Within LAK ΔSCF on r2SCAN geometries, a Zn atom (neighbours O at 1.94, 1.95, 1.98 and 2.17 Å; nearest metal In at 3.10 Å; 2.6 Å from the defect) at interstitial H (charge +1; as a hydroxyl; nearest metals Ga at 2.5 Å, Ga at 2.6 Å, Zn at 2.6 Å, In at 2.7 Å and Ga at 2.9 Å) in a-InGaZnO₄ at a low density of 5.24 g/cm³ (remark: not checked against measurements; a learned potential made the glass; without the cell's charged background, about 0.2 eV higher per unit of positive charge) is found to have a XPS chemical shift ΔE_b of the Zn 2p level relative to its mean in the defect-free film of 0.42 eV.
A Zn atom (bonded to 4 O at 1.93 to 2.05 Å; 5.3 Å into the amorphous InGaZn4O7 from the interface) in a stack of a-Al₂O₃/a-InGaZn₄O₇ stack was studied in PBEsol ΔSCF on HSE06 geometries (remark: atoms' shifts narrowly missed their lab check; one small model of the interface), where its ΔBE(Zn 2p) vs. the amorphous InGaZn₄O₇ interior mean equals 0.14 eV, its initial-state ΔBE(Zn 2p) vs. mean line in the a-InGaZn₄O₇ interior equals 0.15 eV and its final-state part of the Zn 2p CLS (vs. a-InGaZn₄O₇ interior mean) equals -0.01 eV.